Calculated properties

| compound | case | theory | result |
|---|---|---|---|
| WO3 model cluster WO2(OH)-OWO2OH at the first transition state of its tungsten–oxygen bond cleavage by H3PO4 in aqueous medium | 6 further explicit waters, etchant at 1 mol/L, a path on which the metal first binds the new group; at this point: W-O forms | ωB97M-V/SMD//B3LYP-D4 | W-O Wiberg bond order (bond to the leaving group) 0.83; intrinsic atomic orbital charge on the central W 2.11 e; intrinsic atomic orbital charge on the leaving O -0.81 e; W-O Wiberg bond order (forming bond) 0.04 |
| intermediate for W-O bond breaking in WO3 wet etching by aqueous F⁻ (cluster model WO2(OH)-OWO2OH) | 3 further explicit waters, etchant at 1 mol/L, a path on which the metal first binds the new group; at this point: with the bond whole and a new group other than water on the metal | ωB97M-V/SMD//B3LYP-D4 | W-O Wiberg bond order (bond to the leaving group) 0.73; intrinsic atomic orbital charge on the central W 2.10 e; intrinsic atomic orbital charge on the leaving O -0.84 e; W-F Wiberg bond order (new bond) 0.58 |